compound & space group & case & theory & remark & result \\
\hline
RuSi4P4 & P1 & - & DFT (r2SCAN) & signs depend on the cell's orientation & SHG tensor component d31 -4.18 pm/V; SHG tensor component d23 -3.41 pm/V; SHG tensor component d12 -2.61 pm/V; SHG tensor component d16 -2.38 pm/V \\
PaYSe4 & C2/m & at T = 300 K & r2SCAN+rVV10 & - & third-order anharmonic force in classically sampled thermal configurations as a percent of the harmonic force 19; percent of heat-carrying phonon scattering due to four-phonon processes 11; percentage of lattice thermal conductivity from wave-like tunnelling 1 \\
lacroixite (NaAlPO4F) & - & - & DFT (r2SCAN) & without LO-TO splitting & highest-frequency Γ mode without LO–TO splitting 1111 cm^-1 \\
Ta4BTe8 & Pbam & - & r2SCAN+rVV10 & - & relative change in cell parameter a (%) for a relative volume change of 1% 0.70; per cent change in b-axis length for a unit-cell volume change of 1 per cent 0.13; relative change in cell parameter c (%) for a relative volume change of 1% 0.17 \\